First-principles data

According to r2SCAN+rVV10, HexSH adsorbed on bare Cu2O(111) (adsorbed without dissociation, 0.81/nm²) has an adsorbate net charge from Bader analysis of 0.16 e and a vacuum-level change caused by the adsorbate of -1.08 eV.